{"compound": "a-HfO2 with a surface OH coverage of 6.7 per nm²", "system": "reaction C2F3O2* + H2O → CF3COOH + OH* at a full inhibitor layer of CF3COOH (bound by CF3COOH + OH* → C2O2F3* + H2O; 4.2 per nm²), simulation cell cross-section 1.19 nm²", "method": "HSE06-D3(BJ)//r2SCAN+rVV10", "remark": "r2SCAN+rVV10 missed its lab check on layers' densities and losses; one patch of a glass that a learned potential made", "reaction energy (from the separated reactants to the adsorbed products) [eV]": 0.40, "reaction energy (from the separated reactants to the separated products) [eV]": 1.04}